{"formula": "Ag5Mg3F12", "sg": "P-62m, hexagonal", "xc": "r2SCAN meta-GGA", "elastic constant C11 [GPa]": 107, "elastic constant C12 [GPa]": 64.4, "elastic constant C13 [GPa]": 57.3, "elastic constant C33 [GPa]": 130, "elastic constant C44 [GPa]": 18.6}
{"formula": "NbRhGe", "sg": "Pnma, orthorhombic", "xc": "r2SCAN meta-GGA", "elastic constant C44 [GPa]": 98.4, "elastic constant C55 [GPa]": 108, "elastic constant C66 [GPa]": 132}
{"formula": "MoPt2", "sg": "Immm, orthorhombic", "xc": "r2SCAN meta-GGA", "elastic constant C44 [GPa]": 192, "elastic constant C55 [GPa]": 97.6, "elastic constant C66 [GPa]": 178}
{"formula": "C5H3AgO3", "sg": "P21/c", "xc": "r2SCAN+rVV10", "elastic constant C11 [GPa]": 48.3, "elastic constant C12 [GPa]": 16.1, "elastic constant C13 [GPa]": 16.4, "elastic constant C22 [GPa]": 21.6, "elastic constant C23 [GPa]": 19.9, "elastic constant C33 [GPa]": 29.3}
{"formula": "Sc4RuPt3", "sg": "I4/mmm, tetragonal", "xc": "r2SCAN meta-GGA", "elastic constant C11 [GPa]": 220, "elastic constant C12 [GPa]": 106, "elastic constant C13 [GPa]": 129, "elastic constant C33 [GPa]": 201, "elastic constant C44 [GPa]": 61.2, "elastic constant C66 [GPa]": 53.5}
{"formula": "BaPdGe2", "sg": "Pmmn, orthorhombic", "xc": "r2SCAN meta-GGA", "elastic constant C44 [GPa]": 34.4, "elastic constant C55 [GPa]": 4.5, "elastic constant C66 [GPa]": 43.0}
{"formula": "K2TeS3", "sg": "P21/c", "xc": "r2SCAN+rVV10", "elastic constant C46 [GPa]": -1.8}
{"formula": "Ba9Ge4O", "sg": "I4/m, tetragonal", "xc": "r2SCAN meta-GGA", "elastic constant C16 [GPa]": 1.6}
{"formula": "Ti3VC4", "sg": "I4/mmm, tetragonal", "xc": "r2SCAN meta-GGA", "elastic constant C11 [GPa]": 562, "elastic constant C12 [GPa]": 133, "elastic constant C13 [GPa]": 136, "elastic constant C33 [GPa]": 565, "elastic constant C44 [GPa]": 199, "elastic constant C66 [GPa]": 201}
{"formula": "Sc4GeC2Bi", "sg": "P-6m2, hexagonal", "xc": "r2SCAN meta-GGA", "elastic constant C11 [GPa]": 202, "elastic constant C12 [GPa]": 67.1, "elastic constant C13 [GPa]": 48.3, "elastic constant C33 [GPa]": 191, "elastic constant C44 [GPa]": 54.9}
{"formula": "HfIrPdIn", "sg": "F-43m, cubic", "xc": "r2SCAN meta-GGA", "elastic constant C11 [GPa]": 201, "elastic constant C12 [GPa]": 180, "elastic constant C44 [GPa]": 83.7}
{"formula": "Pt4Cu5Al", "sg": "P-1", "xc": "r2SCAN meta-GGA", "elastic constant C11 [GPa]": 315, "elastic constant C12 [GPa]": 139, "elastic constant C13 [GPa]": 158, "elastic constant C22 [GPa]": 308, "elastic constant C23 [GPa]": 155, "elastic constant C33 [GPa]": 308}